- trigonal Hf₃S₂Se₂Te₂ (P3m1, no. 156): HSE06 (remark: doubtful: it includes the strain energy of another functional's geometry) formation energy -1.41 eV per atom
- rhombohedral SnGeSeTe (R3m, no. 160): r2SCAN formation energy -0.21 eV per atom
- L12 CrCo₃: HSE06 (remark: doubtful: it includes the strain energy of another functional's geometry) formation energy 0.20 eV per atom
- tetragonal K₂NaSbO₄ (I4̄, no. 82): r2SCAN formation energy -1.72 eV per atom
- tetragonal Mg₃Sc₄Ru intermetallic (P4/mmm, no. 123): optB88-vdW (remark: doubtful: it includes the strain energy of another functional's geometry) formation energy -0.22 eV per atom
- orthorhombic In₄N₃Sb (Pmm2, no. 25): HSE06 formation energy 0.25 eV per atom
- tetragonal HfPS (P4/nmm, no. 129): SCAN (remark: doubtful: it includes the strain energy of another functional's geometry) formation energy -1.29 eV per atom
- cubic indium tin phosphide InSnP (F4̄3m, no. 216): MS-B86bl formation energy 0.41 eV per atom
- monoclinic PtSiO₃ (C2/m, no. 12): SCAN+rVV10 formation energy -1.79 eV per atom
- tetragonal Li₄Mg₂ZnCdAs₄ (I4̄2m, no. 121): HSE06 formation energy -0.73 eV per atom
- Ti6PtAl (Pm-3): AM05 formation energy -0.45 eV per atom
- tetragonal ZrRhAuZn intermetallic (I4̄m2, no. 119): HSE06 (remark: doubtful: it includes the strain energy of another functional's geometry) formation energy -0.67 eV per atom